InBNP (P3m1), at 5 GPa / DFT-r2SCAN / lowest Γ-point phonon frequency excluding acoustic modes (imaginary reported as negative): 132.7 cm-1
LaAg2Ga2 (I4/mmm) / DFT-r2SCAN / formation energy: -0.46 eV atom⁻¹
MgZr2Au3 (P4/mmm) / r2SCAN+rVV10 / DOS within ~0.2 eV of EF: 0.745 states/eV per atom
CuMgPtSb (F-43m, #216) / PET-OMAD-S (machine-learned potential) / formation energy: -0.26 eV atom⁻¹
Mg2SnSiN4 (I-42m, #121), pressure: 5 GPa / DFT-PBEsol / volume per atom: 11.7 Å³ per atom
EuRuIrGe2 (F222, #22) / AM05+U / net spin moment: 1.41 μ_B/atom
Na2ScSbTe4 (P2/m, #10) / DFT-r2SCAN / volume per atom: 30.5 Å³ per atom
GaAl2N3 (Immm, #71), pressure: 4 GPa / DFT-r2SCAN / lowest Γ-point phonon frequency excluding acoustic modes (imaginary reported as negative): 213.8 cm-1 / isotropic average of the lattice thermal conductivity tensor at 300 K: 31.45 W/m-K / isotropic average of the lattice thermal conductivity tensor at 300 K in the absence of isotopic disorder: 31.73 W/m-K